{"compound": "amorphous SiO2 with 4.1 OH/nm²", "system": "reaction Ru(tmm)(CO)3 → Ru(tmm)(CO)2* + CO (Ru(tmm)(CO)3 = tricarbonyl(trimethylenemethane)ruthenium) at a full inhibitor layer of benzotriazole (bound by benzotriazole + OH* → C6H4N3* + H2O; 2.1 per nm²), 1.45 nm² cell, gas at 10 Pa", "method": "transition-state theory on rev-vdW-DF2//r2SCAN+rVV10", "remark": "not checked against measurements; an unconfirmed saddle; one patch of a glass that a learned potential made; the slab has a lower form; with estimated vibrations", "log10 of the first-order rate constant for reaction of the adsorbed species, in s⁻¹, at 250 °C": -9.3}
{"compound": "non-crystalline Si3N4 with 4.3 surface NH2 and 4.3 surface NH per square nanometer", "system": "reaction [C5H7O2]* + HfCp2Cl2 → Cl* + [C5H7O2]Hf(C5H5)2Cl (HfCp2Cl2 = dichlorobis(cyclopentadienyl)hafnium) at a full inhibitor layer of acetylacetone (enol) (bound by Hacac + NH2* → C5H7O2* + NH3; 3.4 per nm²), less one molecule per cell,, 1.16 nm² cell, gas at 10 Pa", "method": "transition-state theory on ωB97M-V//r2SCAN+rVV10", "remark": "not checked against measurements; a higher saddle may lie on the way; from a constrained structure, not a true saddle; its edge-sharing tetrahedra may be unusually reactive; one patch of a glass that a learned potential made; the slab has a lower form; with estimated vibrations", "log10 of the first-order rate constant for reaction of the adsorbed species, in s⁻¹, at 250 °C": -24.3}
{"compound": "amorphous HfO2 with 6.7 OH/nm²", "system": "reaction PH3 → PH2* + H*, 1.19 nm² cell, gas at 10 Pa", "method": "transition-state theory on optB88-vdW//r2SCAN+rVV10", "remark": "r2SCAN+rVV10 missed its lab check on sticking probabilities; a lower path may exist; one patch of a glass that a learned potential made; other bonds change too; with estimated vibrations", "log10 of the first-order rate constant for reaction of the adsorbed species, in s⁻¹, at 250 °C": -7.2}
{"compound": "amorphous Al2O3 with 7.2 OH/nm²", "system": "reaction Ru(tmm)(CO)3 → Ru(tmm)(CO)2* + CO (Ru(tmm)(CO)3 = tricarbonyl(trimethylenemethane)ruthenium) at a full inhibitor layer of butylphosphonic acid (bound by BuPO3H2 + OH* → PC4H10O3* + H2O; 5.4 per nm²), less one molecule per cell,, 1.11 nm² cell, gas at 10 Pa", "method": "transition-state theory on rev-vdW-DF2//r2SCAN+rVV10", "remark": "not checked against measurements; a structure isn't fully relaxed; from a constrained structure, not a true saddle; one patch of a glass that a learned potential made; other bonds change too; the reference layer relaxed to a lower form; the slab has a lower form; with estimated vibrations", "log10 of the first-order rate constant for reaction of the adsorbed species, in s⁻¹, at 250 °C": -49.3}
{"compound": "bare Ru(0001)", "system": "reaction MoCp2H2 → MoH(C5H5)2* + H* (MoCp2H2 = bis(cyclopentadienyl)dihydridomolybdenum), 1.01 nm² cell, gas at 10 Pa", "method": "transition-state theory on rev-vdW-DF2//r2SCAN+rVV10", "remark": "this method missed its lab check on sticking probabilities; a higher saddle may lie on the way; a lower path may exist; a structure isn't fully relaxed; crowded by its periodic images; the adsorbed molecule has a nearly broken bond; with estimated vibrations", "log10 of the first-order rate constant for reaction of the adsorbed species, in s⁻¹, at 250 °C": -2.0}